Simulation summary

## monoclinic HfO2 (P21/c), Cd on Hf's site, charge -2
r²SCAN results
Bader charge of Hf (mean over 2 atoms 3.5 Å from the defect's centre): 2.63 e
Bader charge of O (one atom 3.6 Å from the defect's centre): -1.29 e
Bader charge of Hf (one atom 3.9 Å from the defect's centre): 2.62 e

## (101) face of alpha-cristobalite SiO2 carrying 4.9 hydroxyls per square nanometre as single silanols, Hf atom (in C2H7HfO2S; bonded to 2 O and S, and to 2 O of the surface) of the adsorbed product of the step O-Hf(OMe)3* + H2S → O-Hf(OMe)2(SH)* + MeOH (earlier: Hf(OMe)4 monomer binds at O-H and loses OMe as MeOH), 0.61 nm⁻² coverage
r2SCAN on r2SCAN+rVV10 geometries results
remark: the product may have lower forms
Bader charge of Hf (ground state): 2.51 e
Bader charge of Hf (with the core hole, counting its charge): 2.60 e
adsorbate's gain of Bader electrons with the core hole (which overstates the charge transfer): 0.26

## TiN(001)/monoclinic HfO2(010)/TiN(001) capacitor, Hf atom (bonded to 7 O at 1.96 to 2.78 Å; 2.9 Å into the monoclinic HfO2(010) from the electrode's outer plane) in a stack
r²SCAN results
remark: one small model of the interface; the stack has a lower, rebuilt form
Bader charge of Hf (ground state): 2.73 e
gain of electrons on the atom with a core hole (in the bands within about 1 eV of the Fermi level): 0.44

## monoclinic HZO (HfZrO4) (Pc), S incorporated on the O sublattice (S_O), polar orthorhombic phase, Hf and Zr in alternate (001) planes, charge 0, on the O site with 2 Hf at 2.04 to 2.14 Å and 1 Zr at 2.17 Å, atom: Hf with 6 O at 2.06 to 2.24 Å and 1 S at 2.35 Å, 2.4 Å from the defect
r²SCAN results
Bader charge of Hf (ground state): 2.53 e
change in the Bader charge of Hf (from the perfect crystal): -0.13 e

## dimerized Si(100) (2×1) fully covered by NH2/H pairs, one per dimer, with the NH2 groups in line along one side of the row, Hf atom (in Cl3Hf; bonded to 3 Cl, and to 2 N of the surface) of the adsorbed product of the step N-H* + HfCl4 → N-HfCl3* + HCl, 0.85 nm⁻² coverage
r2SCAN on r2SCAN+rVV10 geometries results
remark: the product may have lower forms; less sure, as electrons probably drifted into a level that the hole pulls down
Bader charge of Hf (with the core hole, counting its charge): 2.35 e
adsorbate's gain of Bader electrons with the core hole (which overstates the charge transfer): 0.51